[rev-vdW-DF2] Li3NbO4 (I4/mmm): theoretical min. direct gap = 1.085 eV
[r2SCAN+SOC] BaMgAg2In2 (P-3m1): density of states within about 0.4 eV of the Fermi energy = 0.453 states/eV per atom
[GGA-PBEsol] TiMnCoGe (F-43m): volume per atom = 12 Å^3/atom
[r2SCAN+SOC] TaCuGe(001) (Pnma), 14.7 Å film: specific surface energy = 2.1 J/m^2
[r²SCAN] NbV2 (P63/mmc), Mo substituting for V (6-fold site), 4.17% Mo: lattice parameter a = 5.113 angstrom, c lattice constant = 8.034 angstrom, average nearest-neighbor distance at the 6-coordinate dopant site = 2.525 angstrom, change in cell volume per atom = 0.559 %
[GGA-PBEsol] Ba3Pd2Ga2 (Immm), (010) surface, 9.8 Å film: vacuum work function = 2.6 eV
[r²SCAN] W5Ta2Mo2 (Immm): ΔHf = -0.1 eV per atom
[SG4] ScMn2C2 (Fddd): density of states within about 0.4 eV of the Fermi energy = 0.708 states/eV per atom
[r2SCAN+SOC] La2Pd3AuSb4 (C222), silicon substituting for antimony (site 2 of 3), 1 in 12 (remark: doubtful: it includes the strain energy of another functional's geometry): energy of substitution = -0.1 eV
[r²SCAN] BaCu3O4 (Cmmm), manganese substituting for copper (site 2 of 2), 1 in 12: lattice parameter a = 5.514 angstrom, b lattice parameter = 11.07 angstrom, c lattice constant = 3.925 angstrom, average nearest-neighbor distance at the 4-coordinate dopant site = 1.881 angstrom, change in cell volume per atom = 0.220 %
[MS0] NiAu, (001) slab, about 14 Å thick: magnetic moment per atom = 0.4 Bohr magnetons per atom
[LDA] MgMoF6 (C2/m), isolated sheet, 1 layer: magnetic moment per atom = 0.2 Bohr magnetons per atom
[MS0] MoGe2(0001) (P6_222), 11.2 Å film (remark: doubtful: it includes the strain energy of another functional's geometry): specific surface energy = 1.6 J/m^2
[r²SCAN] NaLa2TaO6 (R3), fluorine substituting for oxygen (site 1 of 2), 1 in 24: total magnetic moment per cell = 1 μB, largest local magnetic moment (spin contribution) = 0.458 μB
[PET-OMat-S (machine-learned potential)] SrCuCo2F8 (Cmmm): volume per atom = 14 Å^3/atom
[HSE06] Sr2Pd2In3 (C2/m), (001) surface, 7.0 Å film: theoretical band gap = 0.0 eV